* ordered InAs0.25P0.75 (space group #38): r2SCAN+rVV10 formation energy -0.35 eV/atom